Computed values

DFT-HSE06 run on Rb2AuCl [R-3m], neutral Li interstitial, 28-atom cell finished: calculated maximum gap around the Fermi energy = 3.087 eV, calculated energy gap between occupied and unoccupied states = 0.000 eV
TASK run on CdI2-type HfS₂ finished: calculated maximum gap around the Fermi energy = 1.887 eV, calculated energy gap between occupied and unoccupied states = 1.887 eV [lab value: band gap 1.9 eV]
DFT-HSE06 run on NaIBr₂ [P6₃/mmc, #194], Te replacing Br, 1/16 substitution finished: calculated maximum gap around the Fermi energy = 1.284 eV, calculated energy gap between occupied and unoccupied states = 0.000 eV, total spin moment ms of the cell = 1 Bohr magnetons, maximum site-projected spin moment = 0.452 Bohr magnetons
DFT-HSE06 run on Rb₂KOCl [Cmcm, #63] finished: calculated maximum gap around the Fermi energy = 2.388 eV, calculated energy gap between occupied and unoccupied states = 2.388 eV